DFT results

1. isolated slab with 6 metal-atom layers built from bulk P42/nmc HfO2 in the (101) orientation, 2 La on Hf sites and 1 O vacancy per 45 Å² cell, dopants in the innermost layers, clean surfaces, indices of the 3.6 × 3.6 × 5.2 Å bulk cell: one-shot HSE06 on r²SCAN+rVV10 orbitals and geometries (remark: not checked against measurements; includes the doped film's leaving its phase) solution energy (taking up hexagonal La2O3 and giving off monoclinic HfO2) -0.718 eV per La
2. free-standing ZrO2 slab (parent phase: monoclinic P21/c, orientation: (-111), cation layers: 6), bare, doped with 1 La for Zr and 1 interstitial H per 44 Å² cell, dopants in the outermost cation layer: r²SCAN+rVV10 (remark: not checked against measurements) solution energy (taking up hexagonal La2O3 and H2O and giving off monoclinic ZrO2) -1.800 eV per La, change on doping in the vacuum-level step (face near the dopants minus far face) -1.18 eV